Simulation summary

Task: estimate the r2SCAN+rVV10 result for the reaction Al(acnac)* + F* + Hacnac(g) → Al(acnac)2* + HF(g) (acnac = 4-iminopent-2-en-2-olate) at a top Al atom (originally bonded to 3 F and 3 O) on fluorine-passivated α-Al₂O₃(0001) with 10.2 fluorine atoms per nm² (for a reconstructed variant of the surface, lateral cell area 1.37 nm²) (remark: not checked against measurements; the surface has many rebuilt forms, and lower ones may exist).
Answer: reaction energy of the ligand's uptake -0.47 eV

Task: estimate the r2SCAN+rVV10 result for the reaction HfCl3* + F* + SiCl4(g) → HfCl4* + SiFCl3(g) at a top Hf atom (originally bonded to 6 F; already out on the surface, 6.3 Å from its lattice site) on F-terminated m-HfO₂(-111) (18.3 F nm⁻²) (for a reconstructed variant of the surface, lateral cell area 1.31 nm²) (remark: not checked against measurements; a state may be metastable; includes a rearrangement of the surface; the surface has many rebuilt forms, and lower ones may exist; the surface is metastable, as it has a lower form).
Answer: reaction energy of the ligand's uptake -0.07 eV

Q: What does rev-vdW-DF2//r2SCAN+rVV10 give for the reaction Zr* + F* + iPrOH(g) → Zr(OiPr)* + HF(g) at a top Zr atom (originally bonded to 6 F) on β-ZrF₄ (100) surface (1.54 nm² surface cell) (remark: not checked against measurements)?
A: The reaction energy of the ligand's uptake is -0.19 eV.

Q: What does HSE06-D3(BJ)//r2SCAN+rVV10 give for the reaction Mn(CNCH3)* + CNCH3(g) → Mn(CNCH3)2* at a top Mn atom (originally bonded to 5 Cl) on MnCl₂(10-14) (1.58 nm² surface cell) (remark: not checked against measurements; a state may be metastable)?
A: The reaction energy of the ligand's uptake is -0.58 eV.